DFT results

Formula; Symmetry; Functional; Remark; Result
IrY2SrO6; No. 14; r2SCAN; -; "largest on-site spin moment (sphere-integrated) 0.48 Bohr magnetons; altermagnetic stabilisation energy, min E_other − min EAM -7.1 meV per magnetic atom"
Bi6Rh7Y4; No. 229; r2SCAN; -; bulk modulus K 118 GPa
Rh3Ca2Ge; No. 166; r2SCAN; -; "lightness (L*) 82; a* value -1; CIELAB b* 3; chroma C* 4"
Tl4Ce3YS8; R-3m; r2SCAN+rVV10; -; volume per atom 28 Å^3/atom
TiTaPt2; P4/mmm; r2SCAN; -; "unscreened Drude plasma energy 6.09 eV; smallest principal Drude plasma energy ħω_p 6.03 eV; energy of the lowest plasmon mode 13.49 eV; −Re(ε)/Im(ε) at a wavelength of 633 nm 0.24; total solar absorptance of an opaque surface 39 %; daylight transmission at 10 nm thickness 19 %"
ScY3Ba3Se8; No. 166; r2SCAN+rVV10; -; electronic density of states at the Fermi level N(EF) 0.30 per eV per atom
Pr(NH2SO3)3·2H2O; No. 2; r2SCAN+rVV10; 4f levels left out; "∂Eg/∂p 105 meV/GPa; computed hydrostatic deformation potential of the gap (dE_g/dlnV) -2.74 eV; incompressibility K 26.0 GPa"
TmRh3C; Pm-3m; r2SCAN; -; "plasma energy ħω_p 1.79 eV; root mean square (RMS) electron velocity on the Fermi surface 4.60 ×10⁵ m/s; resistivity–mean free path product (ρλ) 86.1 ×10⁻¹⁶ Ω m²"
CaBa2S2I2; No. 139; r2SCAN+rVV10; -; volume per atom 35 Å^3/atom
AgZr6N4; Cmcm; r2SCAN; -; electronic density of states at the Fermi level N(EF) 0.39 per eV per atom
Zn2Ag7Mg2; No. 44; r2SCAN; -; electronic density of states at the Fermi level N(EF) 0.27 per eV per atom
Al6Zn3Ca2; No. 189; r2SCAN; -; "optical absorption per unit volume of a small spherical particle in water between 400 and 700 nm 8.1 μm²/μm³; optical absorption per unit volume of a small spherical particle in water between 700 and 1350 nm 4.0 μm²/μm³"